Calculated properties

transition-state theory on HSE06-D3(BJ)//r²SCAN+rVV10 run on amorphous Si3N4 with surface densities of 4.3 NH2 and 4.3 NH per nm², tetraisopropoxohafnium adsorbed, 2.33 nm² surface unit cell (remark: not checked against measurements; one patch of a glass that a learned potential made; the slab has a lower form) finished: molecular desorption activation energy from the local Arrhenius slope at 250 °C = 2.03 eV, common logarithm of k_des in s⁻¹ for the molecularly adsorbed species leaving intact at 150 °C = -0.8, common logarithm of k_des in s⁻¹ for the molecularly adsorbed species leaving intact at 250 °C = 3.9, common logarithm of k_des in s⁻¹ for the molecularly adsorbed species leaving intact at 350 °C = 7.0, common logarithm of k_des in s⁻¹ for the molecularly adsorbed species leaving intact at 450 °C = 9.2
transition-state theory on rev-vdW-DF2//r²SCAN+rVV10 run on amorphous Al2O3 with 7.2×10¹⁴ OH/cm², W(CO)6 adsorbed on a full inhibitor layer of (dimethylamino)trimethylsilane (bound by SiMe3(NMe2) + H* → SiC3H9* + C2H7N; 2.7 per nm²), less one molecule per cell,, 1.11 nm² surface unit cell (remark: not checked against measurements; one patch of a glass that a learned potential made; the slab has a lower form; with estimated vibrations) finished: molecular desorption activation energy from the local Arrhenius slope at 250 °C = 0.39 eV, common logarithm of k_des in s⁻¹ for the molecularly adsorbed species leaving intact at 150 °C = 11.9, common logarithm of k_des in s⁻¹ for the molecularly adsorbed species leaving intact at 250 °C = 12.8